DFT results

PBEsol run on CuGa3P2Se2 in P-4m2 finished: incompressibility = 78 GPa
r2SCAN run on ilmenite SnMgO₃ finished: incompressibility = 162 GPa
HSE06 run on cubic Al₄NbLa in F4̄3m, no. 216 finished: incompressibility = 100 GPa
PET-OMAD-S (machine-learned potential) run on cubic BiCoTi in F4̄3m, no. 216 finished: incompressibility = 131 GPa